Simulation summary

α-cristobalite SiO2(101) with 4.9 Q3 silanols per nm², etch step (*O)SiF3 + H2O(g) → *OH + SiF3(OH)(g) (H2O breaking the last Si-O back bond; once the site has reacted with 2 HF), 1.63 nm² cell; r2SCAN+rVV10; QTAIM charge of the reacting Si atom in the transition state: 3.38 e; QTAIM charge of the reacting H atom in the transition state: 0.66 e